According to r²SCAN, HoNiC2 [Amm2] (remark: 4f moments left out) has a net spin moment of 0.00 μB/atom.
According to GGA-PBE, MgAg$_2$Sn [No. 59] has a rigidity modulus of 23 GPa and a modulus of elasticity in tension of 61 GPa.
According to r²SCAN, UOs [No. 194] has a net spin moment of 0.94 μB/atom.
According to r2SCAN0, K2NiF4-type K$_2$MgF$_4$ has a calculated smallest valence-to-conduction band separation at the same k-point of 10.33 eV, a density of 2.93 g/cm³ and a signed distance to the hull of all other phases (positive above) of -3 meV per atom. Measurements on it find a density of 2.88 g/cm³ (pycnometry).
At the evGW0 from PBE level, BaCaIrH$_5$ [No. 129] shows a smallest direct gap from eigenvalue self-consistent GW0 of 1.07 eV.
According to r²SCAN, Ac$_2$AgAl [No. 225] has a density of 7.74 g/cm³, a signed distance to the hull of all other phases (positive above) of 60 meV per atom, an E$_{coh}$ of 3.64 eV per atom and a total DOS at the Fermi energy of 0.77 per eV per atom.
According to r2SCAN+D4, Si$_5$N$_2$S$_3$Cl$_{10}$ [No. 1] has an E$_{latt}$ of 103.0 kJ/mol.
According to HSE, MnS [P63/mmc] has a net spin moment of 0.00 μB/atom.
At the r²SCAN level, Na$_2$Rh$_2$GaAs [No. 99] shows a net spin moment of 0.00 μB/atom.
At the GGA-PBE level, Cs$_3$AlICl$_5$ [No. 216] shows a density of 3.03 g/cm³, a signed distance to the hull of all other phases (positive above) of 54 meV per atom and an E$_{coh}$ of 3.18 eV per atom.
According to GGA-PBE, MgCr$_2$VO$_6$ [No. 146] has a max. atomic moment of 2.23 μB, a magnetization of 0.12 T, a magnitude of the spin polarization at the Fermi level of 100 % and an E(lowest non-FM order) − E(FM) of -19.2 meV per magnetic atom.
At the r²SCAN level, Li$_3$SF [No. 167] shows a net spin moment of 0.00 μB/atom.
According to r²SCAN, Na$_5$Au$_{12}$ [No. 119] has a density of 11.48 g/cm³, a signed distance to the hull of all other phases (positive above) of 26 meV per atom, an E$_{coh}$ of 3.05 eV per atom and a total DOS at the Fermi energy of 0.26 per eV per atom.
At the GGA-PBE level, VO2 [Pnma] shows a formation energy from the elements of -2.19 eV per atom. Experimentally, VO2 (P21/c) has a formation enthalpy of -714.1 kJ/mol (298 K).
At the r²SCAN level, Sc$_2$Rh$_5$PdB$_2$ [No. 123] shows an atomic volume of 13.8 Å³/atom.
At the r²SCAN level, Ba$_4$P$_2$O [No. 64] shows a net spin moment of 0.00 μB/atom.